Calculations on Cu2Te in C2/m with r²SCAN+rVV10 yield a phonon mean free path at 50% cumulative lattice thermal conductivity at 300 K (BTE, r2SCAN) of 17.9 nm and a relative weight of four-phonon processes in the scattering of heat-conducting phonons at 300 K (r2SCAN Boltzmann transport) of 7.5 %.
With r2SCAN, we obtain for Ca5Ga6O14 in Cmc21 a phonon mean free path at 50% cumulative lattice thermal conductivity at 300 K (BTE, r2SCAN) of 31.0 nm and a relative weight of four-phonon processes in the scattering of heat-conducting phonons at 300 K (r2SCAN Boltzmann transport) of 13.6 %.
With r2SCAN, we obtain for La₃GdO in Pm3̄m a phonon mean free path at 50% cumulative lattice thermal conductivity at 300 K (BTE, r2SCAN) of 29.0 nm and a relative weight of four-phonon processes in the scattering of heat-conducting phonons at 300 K (r2SCAN Boltzmann transport) of 17.4 %.
Calculations on CuNiF₆ in R3̄ with r2SCAN yield a phonon mean free path at 50% cumulative lattice thermal conductivity at 300 K (BTE, r2SCAN) of 12.0 nm and a relative weight of four-phonon processes in the scattering of heat-conducting phonons at 300 K (r2SCAN Boltzmann transport) of 5.2 %.
With r2SCAN, we obtain for SrCrReO₆ in P312 a phonon mean free path at 50% cumulative lattice thermal conductivity at 300 K (BTE, r2SCAN) of 22.1 nm and a relative weight of four-phonon processes in the scattering of heat-conducting phonons at 300 K (r2SCAN Boltzmann transport) of 6.4 %.
With r2SCAN, we obtain for CaAl₂O₄ (calcium monoaluminate) in P2₁/c a phonon mean free path at 50% cumulative lattice thermal conductivity at 300 K (BTE, r2SCAN) of 16.5 nm, a relative weight of four-phonon processes in the scattering of heat-conducting phonons at 300 K (r2SCAN Boltzmann transport) of 10.1 % and a largest eigenvalue of κ_lat (r2SCAN, phonon BTE, T = 300 K) of 2.95 W/(m·K).
With r2SCAN, we obtain for Sr₂CuCoN₂ in Pmmm a phonon mean free path at 50% cumulative lattice thermal conductivity at 300 K (BTE, r2SCAN) of 38.0 nm and a relative weight of four-phonon processes in the scattering of heat-conducting phonons at 300 K (r2SCAN Boltzmann transport) of 10.7 %.
With r2SCAN, we obtain for pyrochlore Mn₂In₂O₇ a phonon mean free path at 50% cumulative lattice thermal conductivity at 300 K (BTE, r2SCAN) of 15.4 nm and a relative weight of four-phonon processes in the scattering of heat-conducting phonons at 300 K (r2SCAN Boltzmann transport) of 19.0 %.